Simulation summary

Q: What does hybrid DFT (HSE06) give for the zirconium–fluorine complex (Zr_Hf–F_O) in monoclinic hafnium oxide (most favourable atomic arrangement for each defect charge) (remark: not checked against measurements)?
A: The relaxation volume in charge state -1 with the Fermi level at the valence band maximum is 4.7 Å³, the Ω_rel for q = -1 with EF at the conduction-band minimum is 4.6 Å³, the gradient of formation energy against tensile biaxial strain, (001) plane, charge -1, p-type limit (EF at VBM) is -115 meV/% and the strain coefficient of the formation energy for uniaxial stress along [100], tension positive, charge state q = -1, EF = VBM is -88 meV/%.

Q: What does DFT (r2SCAN) give for the titanium–nitrogen complex (Ti_Hf–N_O) in HZO (HfZrO4) (Pc) (polar orthorhombic phase, Hf and Zr in alternate (001) planes, charge +1, on the O site with 2 Hf at 2.04 to 2.14 Å and 1 Zr at 2.17 Å, atom: O with 1 N at 1.51 Å, 1 Ti at 1.92 Å and 1 Zr at 2.24 Å, 1.5 Å from the defect)?
A: The O Bader charge q (ground state) is -0.88 e and the Δq_Bader(O) relative to the pristine bulk is 0.44 e.